Simulation summary

Ba3MgSn3(001) (space group #59) | r²SCAN | surface energy per unit area 0.28 J m⁻²